DFT results

Co4Pd3 in I4/mmm, no. 139 by PBEsol → current-weighted electron mean free path at 300 K 47 nm, current spin polarization (majority spin positive) 89 %
SrRhGa4 in Pmma, no. 51 by r2SCAN → a-axis plasma energy 4.0 eV, plasma energy ħω_p in the b direction 4.6 eV, plasma energy along the c axis 3.4 eV